{"formula": "amorphous Sb58Te42", "xc": "r²SCAN+rVV10", "remark": "a learned potential made the glass; its conductivities tend to be high", "amorphous limit of thermal conductivity (Cahill–Pohl) at room temperature [W/m-K]": 0.25, "Cahill–Pohl κ_min in the high-temperature limit [W/m-K]": 0.26, "longitudinal acoustic velocity [km s⁻¹]": 2.32, "transverse sound speed c_T [km s⁻¹]": 1.27}
{"formula": "amorphous Ti-Nb-Ta-O (cation ratio Ti:Nb:Ta = 63:30:7)", "xc": "r²SCAN+rVV10", "remark": "a learned potential made the glass", "amorphous limit of thermal conductivity (Cahill–Pohl) at room temperature [W/m-K]": 1.1, "Cahill–Pohl κ_min in the high-temperature limit [W/m-K]": 1.2, "longitudinal acoustic velocity [km s⁻¹]": 5.64, "transverse sound speed c_T [km s⁻¹]": 2.94}
{"formula": "amorphous Y-Al-Hf-O (cation ratio Y:Al:Hf = 72:15:13)", "xc": "r²SCAN+rVV10", "remark": "a learned potential made the glass", "amorphous limit of thermal conductivity (Cahill–Pohl) at room temperature [W/m-K]": 0.99, "Cahill–Pohl κ_min in the high-temperature limit [W/m-K]": 1.1, "longitudinal acoustic velocity [km s⁻¹]": 5.56, "transverse sound speed c_T [km s⁻¹]": 2.94}
{"formula": "amorphous Se-Sb-Ga (23 at.% Sb and 17 at.% Ga, balance Se)", "xc": "r²SCAN+rVV10", "remark": "a learned potential made the glass; its conductivities tend to be high", "amorphous limit of thermal conductivity (Cahill–Pohl) at room temperature [W/m-K]": 0.31, "Cahill–Pohl κ_min in the high-temperature limit [W/m-K]": 0.31, "longitudinal acoustic velocity [km s⁻¹]": 2.53, "transverse sound speed c_T [km s⁻¹]": 1.37}
{"formula": "amorphous Te-Se-Sb (38 at.% Se and 23 at.% Sb, balance Te)", "xc": "r²SCAN+rVV10", "remark": "a learned potential made the glass; its conductivities tend to be high", "amorphous limit of thermal conductivity (Cahill–Pohl) at room temperature [W/m-K]": 0.24, "Cahill–Pohl κ_min in the high-temperature limit [W/m-K]": 0.24, "longitudinal acoustic velocity [km s⁻¹]": 2.16, "transverse sound speed c_T [km s⁻¹]": 1.12}
{"formula": "amorphous Si0.585C0.415:H (35 at.% H, mass density 2.136 g cm⁻³)", "xc": "r²SCAN+rVV10", "remark": "a learned potential made the glass; the alloy has partly unmixed", "amorphous limit of thermal conductivity (Cahill–Pohl) at room temperature [W/m-K]": 1.4, "Cahill–Pohl κ_min in the high-temperature limit [W/m-K]": 1.9, "longitudinal acoustic velocity [km s⁻¹]": 7.63, "transverse sound speed c_T [km s⁻¹]": 4.61}
{"formula": "amorphous Sb-Te-Se-In (18 at.% Te, 14 at.% Se and 11 at.% In, balance Sb)", "xc": "r²SCAN+rVV10", "remark": "a learned potential made the glass; its conductivities tend to be high", "amorphous limit of thermal conductivity (Cahill–Pohl) at room temperature [W/m-K]": 0.29, "Cahill–Pohl κ_min in the high-temperature limit [W/m-K]": 0.30, "longitudinal acoustic velocity [km s⁻¹]": 2.55, "transverse sound speed c_T [km s⁻¹]": 1.41}
{"formula": "amorphous In-Sn-Si-O (cation ratio In:Sn:Si = 68:23:9)", "xc": "r²SCAN+rVV10", "remark": "a learned potential made the glass", "amorphous limit of thermal conductivity (Cahill–Pohl) at room temperature [W/m-K]": 0.93, "Cahill–Pohl κ_min in the high-temperature limit [W/m-K]": 1.0, "longitudinal acoustic velocity [km s⁻¹]": 5.10, "transverse sound speed c_T [km s⁻¹]": 2.60}
{"formula": "amorphous Se-Si (12 at.% Si, balance Se)", "xc": "r²SCAN+rVV10", "remark": "a learned potential made the glass; its conductivities tend to be high", "amorphous limit of thermal conductivity (Cahill–Pohl) at room temperature [W/m-K]": 0.23, "Cahill–Pohl κ_min in the high-temperature limit [W/m-K]": 0.23, "longitudinal acoustic velocity [km s⁻¹]": 2.01, "transverse sound speed c_T [km s⁻¹]": 1.07}
{"formula": "amorphous Hf53Ba35Zr12 oxide", "xc": "r²SCAN+rVV10", "remark": "a learned potential made the glass", "amorphous limit of thermal conductivity (Cahill–Pohl) at room temperature [W/m-K]": 0.67, "Cahill–Pohl κ_min in the high-temperature limit [W/m-K]": 0.71, "longitudinal acoustic velocity [km s⁻¹]": 3.94, "transverse sound speed c_T [km s⁻¹]": 2.04}
{"formula": "amorphous Sn-Al-O (cation ratio Sn:Al = 71:29)", "xc": "r²SCAN+rVV10", "remark": "a learned potential made the glass", "amorphous limit of thermal conductivity (Cahill–Pohl) at room temperature [W/m-K]": 1.1, "Cahill–Pohl κ_min in the high-temperature limit [W/m-K]": 1.2, "longitudinal acoustic velocity [km s⁻¹]": 5.68, "transverse sound speed c_T [km s⁻¹]": 3.03}
{"formula": "amorphous Hf53Zr47 oxynitride with 13% N", "xc": "r²SCAN+rVV10", "remark": "a learned potential made the glass", "amorphous limit of thermal conductivity (Cahill–Pohl) at room temperature [W/m-K]": 0.95, "Cahill–Pohl κ_min in the high-temperature limit [W/m-K]": 1.1, "longitudinal acoustic velocity [km s⁻¹]": 5.09, "transverse sound speed c_T [km s⁻¹]": 2.63}
{"formula": "amorphous Se-Te-In-Ge (16 at.% Te, 13 at.% In and 10 at.% Ge, balance Se)", "xc": "r²SCAN+rVV10", "remark": "a learned potential made the glass; its conductivities tend to be high", "amorphous limit of thermal conductivity (Cahill–Pohl) at room temperature [W/m-K]": 0.27, "Cahill–Pohl κ_min in the high-temperature limit [W/m-K]": 0.27, "longitudinal acoustic velocity [km s⁻¹]": 2.29, "transverse sound speed c_T [km s⁻¹]": 1.23}
{"formula": "amorphous Hf74Al17Si9 oxide", "xc": "r²SCAN+rVV10", "remark": "a learned potential made the glass", "amorphous limit of thermal conductivity (Cahill–Pohl) at room temperature [W/m-K]": 0.97, "Cahill–Pohl κ_min in the high-temperature limit [W/m-K]": 1.1, "longitudinal acoustic velocity [km s⁻¹]": 4.99, "transverse sound speed c_T [km s⁻¹]": 2.64}
{"formula": "amorphous Si34.7O56.8N8.5", "xc": "r²SCAN+rVV10", "remark": "a learned potential made the glass", "amorphous limit of thermal conductivity (Cahill–Pohl) at room temperature [W/m-K]": 1.2, "Cahill–Pohl κ_min in the high-temperature limit [W/m-K]": 1.4, "longitudinal acoustic velocity [km s⁻¹]": 6.78, "transverse sound speed c_T [km s⁻¹]": 4.00}
{"formula": "amorphous Ta-Si-O (cation ratio Ta:Si = 69:31)", "xc": "r²SCAN+rVV10", "remark": "a learned potential made the glass", "amorphous limit of thermal conductivity (Cahill–Pohl) at room temperature [W/m-K]": 0.78, "Cahill–Pohl κ_min in the high-temperature limit [W/m-K]": 0.85, "longitudinal acoustic velocity [km s⁻¹]": 4.20, "transverse sound speed c_T [km s⁻¹]": 2.37}